Calculations on the (110) surface of HfZrTi2N4 (P4mm) (6.6 Å film) with DFT (PBEsol) yield a work function Φ of 2.53 eV. With DFT (LDA), we obtain for YCo2AlC (1 0 0) (Cmcm, no. 63) (7.6 Å thick) a work function Φ of 4.32 eV. Calculations on the (100) surface of HfTa2Ge2 (P4/mbm) (10.4 Å film) with DFT (PBEsol) yield a work function Φ of 4.44 eV. With DFT (r2SCAN), we obtain for the (100) surface of La3Co2Si2N3 (I4/mmm) (7.5 Å film) a work function Φ of 2.76 eV. Calculations on a (110)-cut slab of ordered Hf0.5Zr0.5Ag (thickness ~7 Å, Lu replacing the outermost Zr atoms) with mBEEF yield a work function Φ of 4.04 eV. Calculations on the (10-10) surface of Zr3IrNi2Zn3 (P-62m) (12.2 Å film) with DFT (PBEsol) yield a work function Φ of 3.90 eV. Calculations on a P atom occupying a S lattice site (PS) (next to 2 Sn and 1 Zr) in a sheet of ZrSnS2Te2 (substituted fraction x = 1/12) with DFT (r2SCAN) (remark: doubtful) yield a work function Φ of 5.75 eV. Calculations on a (10-10)-cut slab of Y3Rh2Au3 (thickness ≈ 12 Å, indices referred to the ordered cell, Co substituted for the outermost Rh) with HISS yield a work function Φ of 3.29 eV. Calculations on CoPt2Cu4 (1 0 0) (Immm, no. 71) (6.7 Å thick) with DFT (PBEsol) yield a work function Φ of 4.73 eV. Calculations on Sr4SnP (1 0 1) (P4/mmm, no. 123) (4.4 Å thick) with hybrid DFT (HSE06) yield a work function Φ of 2.16 eV. Calculations on the (11-20) surface of CoAg2Cu (R3m) (6.8 Å film) with hybrid DFT (HSE06) (remark: doubtful: the run may have ended in a false, metastable or unconverged electronic or spin state) yield a work function Φ of 4.05 eV. With MS-B86bl, we obtain for the (10-10) surface of Y2ZrRh3 (P-3m1) (12.2 Å film) a work function Φ of 2.73 eV.